* beta-Ga2O3, Ca_Ga–H_i, charge +1, spin 1/2, on the Ga site with 6 O at a mean 2.00 Å, about C1 symmetry, nucleus: O with 3 Ga at 1.86 to 1.95 Å, 2.77 Å from the atom with the most spin: r2SCAN on HSE06 geometries (remark: in a test radical the isotropic part was over 25% off the all-electron value) ¹⁷O A_iso -8.93 MHz, anisotropic part b of the ¹⁷O hyperfine interaction (A∥ = a_iso + 2b) -9.91 MHz